| formula | space group | system | theory | remark | result |
|---|---|---|---|---|---|
| cubic As1 Cs1 Na2 | Fm-3m | - | MACE-MPA-0 (machine-learned potential) | without LO-TO splitting | highest-frequency Γ mode without LO–TO splitting 124 cm^-1 |
| rhombohedral La1 P1 Pb1 Se1 | R3m | - | mTASK | - | electron band mass 0.65 m_0 |
| VW3S3Se5 | P3m1 | - | r2SCAN+D3(BJ) | - | magnetic moment per atom 0.08 μ_B/atom |
| Ba3SrNb2O9 | P-3m1 | - | MS-PBEl | doubtful: the result may have an error that comes from the set-up or the analysis | electron band mass 0.91 m_0 |
| orthorhombic Co1 Mn1 V6 | Cmmm | +1.5% biaxial (010) strain at constant perpendicular cell length | r2SCAN | - | theoretical bandgap 0.00 eV |
| orthorhombic C2 Ge1 Si3 | Cmc21 | - | HSE06 | - | unit-cell parameter a 10.02 angstrom; unit-cell edge length b 5.763 angstrom; lattice parameter c 5.449 angstrom; density ρ 3.821 g/cm3; mean distance to the closest neighbouring atom 1.985 angstrom; shortest C–neighbor distance in the first coordination shell 1.914 angstrom |
| monoclinic O12 Pb2 Y5 | C2/m | - | SevenNet-0 (machine-learned potential) | - | Hill-averaged shear modulus GH 47.37 GPa; Hill-averaged Young's modulus 125.8 GPa; Hill-averaged Poisson ratio 0.328; polycrystalline P-wave velocity 5.439 km s⁻¹; polycrystalline shear wave velocity 2.753 km s⁻¹; Debye temperature (elastic) 375.1 K |
| triclinic Ni1 Pd1 Pt2 Zr4 | P1 | ordered P1 structure with 56% unlike-atom pairs | PET-OMat-S (machine-learned potential) | - | heat of formation -0.85 eV atom⁻¹ |